First-principles data

Crystal	System	Method	Remark	Initial-state O 1s binding-energy shift (relative to its element's mean in the defect-free film) [eV]	Initial-state O 1s binding-energy shift (relative to the same atom without the defect) [eV]
amorphous InGaZnO4	O atom (bonded to 3 Ga; 3.82 Å from the defect) at an O vacancy (charge 0; the missing O was bonded to 2 In and 1 Zn; nearest metals In at 1.8 Å, In at 1.8 Å, Zn at 2.9 Å, Zn at 3.4 Å and Ga at 3.6 Å)	r2SCAN	not checked against measurements; a learned potential made the glass; with the core hole its sign may differ	0.86	0.14